First-principles data

We ran r2SCAN meta-GGA on Rb5Li6B11O22 (space group C2) and found that its elastic constant (C11) is 86.0 GPa, its elastic constant (C12) is 43.0 GPa, its elastic constant (C13) is 26.9 GPa, its elastic constant (C22) is 80.8 GPa, its elastic constant (C23) is 40.7 GPa and its elastic constant (C33) is 86.7 GPa.
When HgZn2Se3 (space group Cc, no. 9) is calculated with r²SCAN+rVV10 and r²SCAN, the elastic constant (C44) is 19.6 GPa, the elastic constant (C55) is 19.3 GPa, the elastic constant (C66) is 26.2 GPa, the elastic constant (C15) is 9.1 GPa, the elastic constant (C25) is -8.5 GPa and the elastic constant (C35) is 0.4 GPa.
We ran r2SCAN meta-GGA on CsLiSO3·2H2O (space group Cm) and found that its elastic constant (C46) is 1.8 GPa.
We ran r2SCAN meta-GGA on Ca4Hf4O11 (space group Pm, no. 6) and found that its elastic constant (C46) is -1.1 GPa.
When HgAsP (space group R3m, no. 160) is calculated with r²SCAN+rVV10 and r²SCAN, the elastic constant (C11) is 100 GPa, the elastic constant (C12) is 23.2 GPa, the elastic constant (C13) is 11.2 GPa, the elastic constant (C33) is 29.3 GPa, the elastic constant (C44) is 4.3 GPa and the elastic constant (C14) is 0.7 GPa.
When BiRhTe (space group P213) is calculated with r2SCAN meta-GGA, the elastic constant (C11) is 204 GPa, the elastic constant (C12) is 52.6 GPa and the elastic constant (C44) is 50.4 GPa.
When Ag3Sn2Si3P6 (space group I-43m, no. 217) is calculated with r2SCAN meta-GGA, the elastic constant (C11) is 110 GPa, the elastic constant (C12) is 59.6 GPa and the elastic constant (C44) is 52.2 GPa.
We ran r2SCAN meta-GGA on Ag2CdSiSeS3 (space group Cm, no. 8) and found that its elastic constant (C46) is 0.1 GPa.
When γ-LiAlSiO4 is calculated with r2SCAN meta-GGA, the elastic constant (C11) is 114 GPa, the elastic constant (C12) is 46.8 GPa, the elastic constant (C13) is 14.7 GPa, the elastic constant (C22) is 170 GPa, the elastic constant (C23) is 38.2 GPa and the elastic constant (C33) is 99.9 GPa.
We ran r2SCAN meta-GGA on KSb4F13 (space group I-4, no. 82) and found that its elastic constant (C16) is 3.7 GPa.
When GaAl2P3 (space group Cc, no. 9) is calculated with r2SCAN meta-GGA, the elastic constant (C44) is 47.4 GPa, the elastic constant (C55) is 47.4 GPa, the elastic constant (C66) is 57.8 GPa, the elastic constant (C15) is 15.0 GPa, the elastic constant (C25) is -14.9 GPa and the elastic constant (C35) is -0.1 GPa.
When Rb3VO(CO3)(O2)2 (space group Cm, no. 8) is calculated with r2SCAN meta-GGA, the elastic constant (C11) is 39.1 GPa, the elastic constant (C12) is 17.6 GPa, the elastic constant (C13) is 19.5 GPa, the elastic constant (C22) is 47.8 GPa, the elastic constant (C23) is 25.7 GPa and the elastic constant (C33) is 50.5 GPa.
We ran r²SCAN+rVV10 and r²SCAN on AgIn5S8 (space group P-42m, no. 111) and found that its elastic constant (C11) is 51.3 GPa, its elastic constant (C12) is 38.0 GPa, its elastic constant (C13) is 25.3 GPa, its elastic constant (C33) is 39.8 GPa, its elastic constant (C44) is 18.8 GPa and its elastic constant (C66) is 32.8 GPa.
When Gd3GaO6 (space group Cmc21, no. 36) is calculated with r²SCAN and HSE06, the elastic constant (C44) is 56.9 GPa, the elastic constant (C55) is 49.5 GPa and the elastic constant (C66) is 47.6 GPa.
We ran r²SCAN+rVV10 and r²SCAN on ordered Sn0.75Ge0.25S (space group Pm, no. 6) and found that its elastic constant (C44) is 26.5 GPa, its elastic constant (C55) is 24.7 GPa, its elastic constant (C66) is 38.3 GPa, its elastic constant (C15) is -0.8 GPa, its elastic constant (C25) is 1.5 GPa and its elastic constant (C35) is 0.7 GPa.
We ran r²SCAN+rVV10 and r²SCAN on Cs2Hg3I8 (space group Cm, no. 8) and found that its elastic constant (C11) is 20.6 GPa, its elastic constant (C12) is 8.2 GPa, its elastic constant (C13) is 5.0 GPa, its elastic constant (C22) is 18.9 GPa, its elastic constant (C23) is 5.2 GPa and its elastic constant (C33) is 15.8 GPa.
We ran r2SCAN meta-GGA on La3CuSnS7 (space group P63, no. 173) and found that its elastic constant (C11) is 108 GPa, its elastic constant (C12) is 34.5 GPa, its elastic constant (C13) is 47.9 GPa, its elastic constant (C33) is 59.5 GPa and its elastic constant (C44) is 32.9 GPa.
We ran r2SCAN meta-GGA on Y3CuSiS7 (space group P63, no. 173) and found that its elastic constant (C11) is 135 GPa, its elastic constant (C12) is 43.3 GPa, its elastic constant (C13) is 55.0 GPa, its elastic constant (C33) is 91.8 GPa and its elastic constant (C44) is 40.3 GPa.
When CdBe4Te5 (space group I-4m2, no. 119) is calculated with r²SCAN+rVV10 and r²SCAN, the elastic constant (C11) is 106 GPa, the elastic constant (C12) is 20.2 GPa, the elastic constant (C13) is 40.9 GPa, the elastic constant (C33) is 94.4 GPa, the elastic constant (C44) is 37.4 GPa and the elastic constant (C66) is 23.2 GPa.
We ran r²SCAN+rVV10 and r²SCAN on Cu2MgSiTe3S (space group Cm) and found that its elastic constant (C11) is 103 GPa, its elastic constant (C12) is 34.2 GPa, its elastic constant (C13) is 51.8 GPa, its elastic constant (C22) is 97.8 GPa, its elastic constant (C23) is 47.7 GPa and its elastic constant (C33) is 76.1 GPa.
When lithium dihydrogen phosphite (space group Pna21, no. 33) is calculated with r2SCAN meta-GGA, the elastic constant (C11) is 70.5 GPa, the elastic constant (C12) is 18.2 GPa, the elastic constant (C13) is 18.0 GPa, the elastic constant (C22) is 41.0 GPa, the elastic constant (C23) is 22.3 GPa and the elastic constant (C33) is 50.0 GPa.
When SnTa3(PO4)6 (space group R3) is calculated with PBEsol+U, the elastic constant (C15) is 2.1 GPa.
When ordered PbZr0.5Ti0.5O3 (space group Cm, no. 8) is calculated with r2SCAN meta-GGA, the elastic constant (C11) is 146 GPa, the elastic constant (C12) is 55.6 GPa, the elastic constant (C13) is 99.5 GPa, the elastic constant (C22) is 228 GPa, the elastic constant (C23) is 96.0 GPa and the elastic constant (C33) is 216 GPa.
We ran r²SCAN+rVV10 and r²SCAN on rhombohedral boron nitride and found that its elastic constant (C11) is 934 GPa, its elastic constant (C12) is 204 GPa, its elastic constant (C13) is -0.8 GPa, its elastic constant (C33) is 38.3 GPa, its elastic constant (C44) is 6.9 GPa and its elastic constant (C14) is 4.0 GPa.
When InAl2F9 (space group P321, no. 150) is calculated with r2SCAN meta-GGA, the elastic constant (C11) is 62.2 GPa, the elastic constant (C12) is -31.0 GPa, the elastic constant (C13) is 31.4 GPa, the elastic constant (C33) is 173 GPa, the elastic constant (C44) is 69.9 GPa and the elastic constant (C14) is -27.1 GPa.
When MgZrWO6 (space group P42nm, no. 102) is calculated with r2SCAN meta-GGA, the elastic constant (C11) is 241 GPa, the elastic constant (C12) is 156 GPa, the elastic constant (C13) is 117 GPa, the elastic constant (C33) is 382 GPa, the elastic constant (C44) is 84.4 GPa and the elastic constant (C66) is 171 GPa.
When Ag2MnGeSe4 (space group Pmn21, no. 31) is calculated with r²SCAN+rVV10 and PBEsol+U, the elastic constant (C11) is 67.0 GPa, the elastic constant (C12) is 40.8 GPa, the elastic constant (C13) is 33.8 GPa, the elastic constant (C22) is 71.1 GPa, the elastic constant (C23) is 45.3 GPa and the elastic constant (C33) is 82.7 GPa.
We ran r2SCAN meta-GGA on Ca2ZnAsP (space group Cmc21) and found that its elastic constant (C11) is 134 GPa, its elastic constant (C12) is 38.0 GPa, its elastic constant (C13) is 31.0 GPa, its elastic constant (C22) is 95.1 GPa, its elastic constant (C23) is 39.1 GPa and its elastic constant (C33) is 64.2 GPa.
We ran r2SCAN meta-GGA on Al9Si2O16(BO3) (space group Cm, no. 8) and found that its elastic constant (C44) is 111 GPa, its elastic constant (C55) is 82.1 GPa, its elastic constant (C66) is 81.8 GPa, its elastic constant (C15) is -13.9 GPa, its elastic constant (C25) is 1.9 GPa and its elastic constant (C35) is -9.7 GPa.
We ran r2SCAN meta-GGA on Mg2TiSnO6 (space group R3) and found that its elastic constant (C11) is 328 GPa, its elastic constant (C12) is 128 GPa, its elastic constant (C13) is 109 GPa, its elastic constant (C33) is 304 GPa, its elastic constant (C44) is 100 GPa and its elastic constant (C14) is 7.6 GPa.
We ran r²SCAN+rVV10 and r²SCAN on orthorhombic germanium(IV) sulfide and found that its elastic constant (C44) is 7.6 GPa, its elastic constant (C55) is 20.4 GPa and its elastic constant (C66) is 17.8 GPa.
We ran r²SCAN and HSE06 on BaCuF4 (space group Cmc21, no. 36) and found that its elastic constant (C11) is 103 GPa, its elastic constant (C12) is 31.6 GPa, its elastic constant (C13) is 53.6 GPa, its elastic constant (C22) is 98.7 GPa, its elastic constant (C23) is 37.2 GPa and its elastic constant (C33) is 112 GPa.